Simulation summary

Formula, Theory, Remark, "v_Rh migration energy, [1-10] direction [eV]", "v_Rh migration energy, [11-1] direction [eV]", Migration energy of the Rh self-interstitial atom (SIA) in the [1-10] direction [eV], Migration energy of the Rh self-interstitial atom (SIA) in the [11-1] direction [eV]
Rh self-diffusion along the Σ3 (112)[1-10] symmetric tilt grain boundary in fcc Rh, r²SCAN, this method missed its lab check, 0.90, 0.70, 0.45, 0.46